Calculated properties

[r2SCAN with HSE06 band edges] GaInN2 [Pmc21], O atom occupying a N lattice site (O(N)), site 2b at 0.5 0.36 0.14, in equilibrium with the phases into which the crystal would decompose: defect formation energy with E_F halfway between the VBM and CBM = -0.53 eV
[r²SCAN] Cu2PO4F [C2/c], (20-1) slab, terminated by O over F, from the bulk band edges: conduction band minimum below the vacuum level = 6.92 eV
[HSE06] CuAl(S1−xSex)2 (x = 0.25) [I-42d], random solid solution: band gap to the lowest conduction band at (0, 0, 1) on the Brillouin zone boundary = 3.14 eV
[r2SCAN+rVV10 with HSE06 band edges] iodyl disulfate [P21/c], Cl atom occupying an O lattice site (Cl(O)), site 4e at 0.08 0.67 0.68: 300 K emission peak width (FWHM) for capture of a VBM hole by the 0 charge state = 0.63 eV
[HSE06] BN, Fe migration by the interstitial mechanism, zinc-blende, charge +2 (remark: At the highest saddle the closed shell isn't the lowest electronic state; this method missed its lab check): ΔE_m for three-dimensional migration = 3.68 eV
[r²SCAN] V2TaO6 [P42/mnm], (110) slab, terminated by 3 O over Ta2V4O6: outward displacement of the outermost O atoms relative to the slab centre = -0.06 Å
[r²SCAN] Sc8CO3N3 [R-3m], (0001) slab, terminated by Sc over 3 N and, on the other side, terminated by 3 Sc over CO3: mean surface energy γ = 2.31 J/m², mean direction-averaged surface stress (tensile positive) = 0.3 N/m
[r2SCAN with HSE06 band edges] Bi2BaO6 [P-31m], vacant Bi site (Va(Bi)): transition level ε(3+/2+) measured from the VBM = 0.99 eV, transition level ε(3+/2+) measured down from the CBM = 1.83 eV, transition level ε(2+/1+) measured from the VBM = 1.60 eV, transition level ε(2+/1+) measured down from the CBM = 1.22 eV, transition level ε(1+/0) measured from the VBM = 1.94 eV, transition level ε(1+/0) measured down from the CBM = 0.88 eV
[HSE06] ReBa2LiN4 [P21/m], (001) slab, terminated by Ba over LiN, from the bulk band edges: conduction band minimum below the vacuum level = 0.78 eV
[HSE06] zinc-blende ZnS [F-43m], Ag-vacancy pair (Ag(Zn)–Va(Zn)) (remark: Ag_Zn–v_Zn can rearrange into a lower defect): E_bind for E_F at midgap (positive means attraction) = -0.72 eV, E_bind for E_F at the CBM (positive means attraction) = -0.91 eV
[r²SCAN] Nb7BaO9 [P4/mmm], (101) slab, terminated by Nb2O2 over NbO: workfunction = 2.83 eV
[r²SCAN] perovskite lanthanum indate, (001) slab, terminated by O over 2 O and La: surface energy σ = 1.24 J/m²